- IF₅/hydroxylated α-Al₂O₃(0001), bridging OH density 15.3 nm⁻², molecular adsorbate, areal density 0.73 nm⁻²: ωB97M-V//r2SCAN+rVV10 (remark: not checked against measurements) ΔE_ads (negative means binding) -1.21 eV
- a free-standing (112) film of 8 cation layers cut from tetragonal (P42/nmc) ZrO2, indexed on a 3.6 × 3.6 × 5.2 Å cell, at +3% biaxial strain, bare: r2SCAN+rVV10 (remark: not checked against measurements; it may have no barrier to the lower form; only metastable) average bond length of 2-fold coordinated surface O 1.98 angstrom, Bader partial charge averaged over surface oxygen atoms bridging 2 cations -1.25 e, average bond length of 3-fold coordinated surface O 2.17 angstrom, Bader partial charge averaged over surface oxygen atoms bridging 3 cations -1.34 e
- gas-phase ion-pair formation e⁻ + MoCp(allyl)(CO)2 → Mo(allyl)(CO)2⁺ + Cp⁻ + e⁻: PBE0-D3(BJ)//ωB97X-D3(BJ) (remark: not checked against measurements) reaction threshold energy from thermochemistry at 0 K 9.73 eV
- the Σ27 (115)[1-10] symmetric tilt grain boundary in fluorite NiSi2: PBEsol + Landauer transport (remark: the same calculation in r2SCAN missed its lab check on pure metals' clean boundaries) area-normalized resistance 3.44 fΩ m², mean electron reflectance 66.0 %, Landauer G/A 0.1916 ×10¹⁵ S/m²
- 4H-SiC(0001), with one F on each top Si atom, etch step (*C)3SiF + H(g) → (*C)2SiHF + *C• (H• breaking the Si-C back bond, from the Si side), 0.98 nm² cell: rev-vdW-DF2//r2SCAN+rVV10 (remark: r2SCAN+rVV10 missed its lab check on barriers; a higher saddle may lie on the way; a lower path may exist; on the hexagonally stacked one of this polytype's two terraces; semilocal DFT tends to lower or remove radicals' barriers) barrier height ΔE‡ above the adsorbed pre-reaction complex 0.84 eV, transition-state energy relative to the separated reactants 0.80 eV, reverse activation energy 0.03 eV, effective activation energy E_a,eff (greatest rise from any state to any later state) 0.84 eV
- amorphous HfO₂ with 6.7×10¹⁴ OH/cm², trichloro(cyclopentadienyl)hafnium adsorbed on a full inhibitor layer of bis(dimethylamino)dimethylsilane (bound by SiMe2(NMe2)2 + H* → SiC4H12N* + C2H7N; 1.7 per nm²), at a gas pressure of 10 Pa, in a 1.19 nm² simulation cell: transition-state theory on HSE06-D3(BJ)//r2SCAN+rVV10 (remark: not checked against measurements; one patch of a glass that a learned potential made; with estimated vibrations) base-10 logarithm of the equilibrium fractional coverage of the intact adsorbate at 250 °C, without reactions -7.6
- the gas-phase dissociative electron attachment e⁻ + WH2F3 → WH2F2⁻ + F: PBE0-D3(BJ)//ωB97X-D3(BJ) (remark: not checked against measurements; a ground state's spin is unsure) reaction threshold energy from thermochemistry at 0 K 3.76 eV
- beta-Si3N4 [P63/m], Mn on Si's site, charge -2, 5 unpaired electrons, no free-carrier scattering, 1e20 defects/cm³, 300 K, relaxation-time approximation: r2SCAN + T-matrix and Boltzmann transport (remark: this method missed its lab check on dopants that give free carriers; the defect's scattering is probably a little low; leaves out scattering by the defect's spin or reorientation; may not be converged in the phonon mesh; this method makes the pure crystal's conductivity far too high) frequency up to which the spectral thermal conductivity integrates to 50% of κ_lat 2.6 THz, Λ_ph at 50% cumulative κ_ph 540 nm
- gaseous Fe(C4H6)(CO)⁺, quartet, cation of: (butadiene)(carbonyl)iron: ωB97X-D3(BJ) Hirshfeld charge of the iron atom 0.37 e, Hirshfeld charge on the butadiene ligand 0.44 e, Hirshfeld fragment charge of CO 0.19 e, spin population (Hirshfeld) of the iron atom 2.95, Hirshfeld spin population on the butadiene ligand 0.04, Hirshfeld spin population on the carbonyl ligand 0.01
- a-SiO₂/a-InGaZnO₄ stack, In atom (bonded to 5 O at 1.98 to 2.24 Å; 2.9 Å from the defect's centre; 0.2 Å into the amorphous SiO2 from the interface) at an O vacancy with added H (charge +1; 0.4 Å into the amorphous SiO2 from the interface) in a stack: r2SCAN ΔSCF on HSE06 geometries (remark: atoms' shifts narrowly missed their lab check; one small model of the interface) In 3d core-level shift (CLS) referenced to the same atom in the defect-free cell 0.58 eV
- amorphous Ga-Zn oxide (Ga:Zn = 1:1), H on metal at an O vacancy holding two H (charge 0): LAK on r2SCAN geometries (remark: such values missed their lab check, which had only other elements; a learned potential made the glass) unsigned quadrupolar coupling C_Q of the ²H nucleus, average of 4 sites 0.062 MHz, magnitude of the ²H NQCC C_Q, lowest of 4 sites 0.044 MHz, maximum magnitude of the ²H quadrupolar coupling constant C_Q over 4 sites 0.083 MHz, ²H NQCC (C_Q) magnitude scatter (1σ, N = 4 sites) 0.019 MHz
- the gas-phase dissociative ionization e⁻ + TiCl3(OMe) → TiCl2(OMe) + Cl⁺ + 2 e⁻: CCSD(T)//ωB97X-D3(BJ) (remark: not checked against measurements; some of this molecule's thresholds have a large triples correction) reaction threshold energy from thermochemistry at 0 K 17.00 eV
- an O vacancy with added N near the interface of amorphous HfO2 on amorphous InGa3Zn2O8, 0.7 Å into the amorphous InGa3Zn2O8 from interface 1: r²SCAN (remark: one site in one model; shallow levels aren't counted; includes a wider rearrangement of the stack) equilibrium trap charge state with E_F at E_v of a-InGa₃Zn₂O₈ 4 e, stable charge state with the Fermi level at the conduction band minimum of a-InGa₃Zn₂O₈ 2 e
- HfCl₄ adsorption on GaAs(110) bearing Ga–OH and As–H terminations, one per top atom, coverage 0.74 per nm², reacted: split into HfCl3 (on O) and Cl (on Ga), 1 Hf-Cl bond opened: ωB97M-V//r2SCAN+rVV10 (remark: not checked against measurements; the surface is metastable, as it has a lower form; other products may be lower) reaction energy for chemisorption from the gas, with reaction at the surface (negative = exothermic) -2.26 eV
- wurtzite GaN [P63mc], Br on N's site, charge +2, no free-carrier scattering, 1e20 defects/cm³: r2SCAN + T-matrix and Boltzmann transport (remark: this method missed its lab check on dopants that give free carriers) average inverse relaxation time for phonon-defect scattering at 1 THz (mass term only) 0.042 ns⁻¹, average inverse relaxation time for phonon-defect scattering at 1.5 THz (mass term only) 0.23 ns⁻¹, average inverse relaxation time for phonon-defect scattering at 2 THz (mass term only) 0.79 ns⁻¹, average inverse relaxation time for phonon-defect scattering at 3 THz (mass term only) 5.8 ns⁻¹, average inverse relaxation time for phonon-defect scattering at 4 THz (mass term only) 30 ns⁻¹, average inverse relaxation time for phonon-defect scattering at 6 THz (mass term only) 13 ns⁻¹
- NbRh₃ [Pm3̄m, cubic], no grain boundaries, completely diffuse surface scattering, orientation average: r2SCAN + a Boltzmann size-effect model (remark: not checked against measurements; its bulk resistivity comes from a calculation that missed its lab check) ρ_film (5 nm, 295 K) 17.7 uOhm cm, ρ_film (10 nm, 295 K) 13.3 uOhm cm, ρ_film (20 nm, 295 K) 10.9 uOhm cm, ρ_film (50 nm, 295 K) 9.39 uOhm cm